Simulation summary

PBEsol gives FeB2 (space group P6/mmm) a D(E) averaged from about 0.2 eV below to about 0.2 eV above EF of 0.648 states/eV per atom, an avg. Fermi velocity vF of 3.402 10⁵ m/s, a spin polarisation of the electronic states near the Fermi level of -46.91 %, a Voigt–Reuss–Hill shear modulus of 144.0 GPa, a VRH Young's modulus of 374.2 GPa and an elastic stiffness coefficient c11 of 588.6 GPa.
HSE06 gives LuMn2Sn2 (space group I4/mmm) ((100) in-plane biaxial strain of -1.5%) (remark: not the ground state) a D(E) averaged from about 0.2 eV below to about 0.2 eV above EF of 0.521 states/eV per atom, a largest atomic spin magnetic moment of 4.360 μB, an E_strained − E_unstrained of 2.928 meV per atom and a mean biaxial stress (tension positive) of -1.445 GPa.
r2SCAN+D3(BJ) predicts that ordered Zr0.5Ti0.5Te2 (space group P2/m) ((100) in-plane biaxial strain of +2.4%) (remark: doubtful: the average over energy may be far from the value at the Fermi level itself, and can even change the other way) has a D(E) averaged from about 0.2 eV below to about 0.2 eV above EF of 0.319 states/eV per atom.
HSE06 gives LuScMn4C4 (space group F222) (+2.4% biaxial strain in the (001) plane) a D(E) averaged from about 0.2 eV below to about 0.2 eV above EF of 0.309 states/eV per atom, an E_strained − E_unstrained of 14.68 meV per atom and a mean biaxial stress (tension positive) of 9.118 GPa.
mBEEF gives LaOs2Zn2C (space group P4/mmm) a D(E) averaged from about 0.2 eV below to about 0.2 eV above EF of 0.538 states/eV per atom.
vdW-DF-cx gives Lu3PBi2 (space group P-3m1) (-2.25% (0001) biaxial strain, out-of-plane dimension fixed) a D(E) averaged from about 0.2 eV below to about 0.2 eV above EF of 0.239 states/eV per atom.
r2SCAN+rVV10 gives Sr3Pt (space group P6322) (remark: doubtful: the average over energy may be far from the value at the Fermi level itself, and can even change the other way) a D(E) averaged from about 0.2 eV below to about 0.2 eV above EF of 0.563 states/eV per atom.
WC predicts that Ca2Ir3Si (space group R-3m) has a D(E) averaged from about 0.2 eV below to about 0.2 eV above EF of 0.637 states/eV per atom.
r2SCAN+rVV10 predicts that CuNi2Se4 (space group C2/m) has a D(E) averaged from about 0.2 eV below to about 0.2 eV above EF of 0.584 states/eV per atom.
HSEsol gives TaTi2Se6 (space group C2/m) a D(E) averaged from about 0.2 eV below to about 0.2 eV above EF of 0.290 states/eV per atom.
PBEsol predicts that W2Ru5 (space group R-3m) has a D(E) averaged from about 0.2 eV below to about 0.2 eV above EF of 1.106 states/eV per atom, a Voigt–Reuss–Hill shear modulus of 157.2 GPa, a VRH Young's modulus of 406.4 GPa, an elastic stiffness coefficient c11 of 555.8 GPa, an elastic stiffness coefficient c12 of 224.9 GPa and an elastic stiffness coefficient c13 of 189.6 GPa.
SCAN predicts that Yb3InC (space group Pm-3m) (-0.5% uniaxial strain along [111]) has a D(E) averaged from about 0.2 eV below to about 0.2 eV above EF of 1.440 states/eV per atom.
rVV10 gives CrIrTe (space group Cmcm) a D(E) averaged from about 0.2 eV below to about 0.2 eV above EF of 0.436 states/eV per atom, a Voigt–Reuss–Hill shear modulus of 43.60 GPa, a VRH Young's modulus of 104.0 GPa and a ν_VRH of 0.193.
rSCAN predicts that Y4Ir3Au (space group P4/mmm) (at 6 GPa) (remark: doubtful) has a D(E) averaged from about 0.2 eV below to about 0.2 eV above EF of 0.369 states/eV per atom.
HSE03 gives Mo2Co5Rh (space group Amm2) ((010) in-plane biaxial strain of +1%) a D(E) averaged from about 0.2 eV below to about 0.2 eV above EF of 0.542 states/eV per atom, a spin polarisation of the electronic states near the Fermi level of 28.63 % and a largest atomic spin magnetic moment of 1.729 μB.
SCAN gives Nb7Sn (space group I4/mmm) a D(E) averaged from about 0.2 eV below to about 0.2 eV above EF of 1.133 states/eV per atom.